{"formula": "a-InGaZnO4 cooled at a rate of 270 × 10¹² K/s", "case": "O atom (bonded to 1 In, 2 Ga and 1 Zn at 1.88 to 2.28 Å), defect-free quenched configuration #4", "xc": "LAK on r2SCAN geometries", "remark": "such values missed their lab check; a learned potential made the glass", "electric quadrupole coupling constant C_Q of the O-17 nucleus [MHz]": 4.65}